Within RPBE at r²SCAN's lattice, interstitial H next to interstitial H in CaF2 (Fm-3m) (charge 0, D3d symmetry) is found to have a length of the defect's H-H bond of 0.729 Å.